Computed values

## hexagonal SiO<sub>2</sub> [P6<sub>3</sub>22], uniaxial ε_[0001] = +2.4%, ε<sub>⊥</sub> = 0
AM05 results
strain energy: 6.390 meV/atom
longitudinal stress in uniaxial tension (+) or compression (−): 5.663 GPa

## tetragonal ordered InP<sub>0.2</sub>As<sub>0.8</sub> [I-4m2], (001) plane strained biaxially by +2.4%, remaining dimensions unchanged
DFT (LDA) results
strain energy: 12.50 meV/atom
average in-plane stress (tensile positive): 2.914 GPa

## fergusonite LaNbO<sub>4</sub>, ε<sub>biax</sub> = -2.4% in the (001) plane
DFT-PBEsol results
strain energy: 8.401 meV/atom
average in-plane stress (tensile positive): -4.334 GPa

## tetragonal ordered In<sub>0.5</sub>Ga<sub>0.5</sub>N [I-42d], ε<sub>biax</sub> = -1% in the (001) plane
GFN1-xTB (tight binding) results
strain energy: 1.100 meV/atom
average in-plane stress (tensile positive): -1.222 GPa